DFT results

## InBiO4 in Cmmm
PBEsol results
bulk modulus: 148 GPa

## Hf3Ag2AuZn6 in Immm
HSE06 results
density of states within about 0.4 eV of the Fermi level: 0.341 states/eV per atom
shear modulus (Hill average): 37.70 GPa
Young's modulus (Hill average): 101.8 GPa
highest zone-centre vibration of the computed cell: 200.6 cm⁻¹
energy of mixing from HfAgZn2 and HfAuZn2 in the Fm-3m structure: -0.810 meV/atom
Poisson's ratio (Hill average): 0.350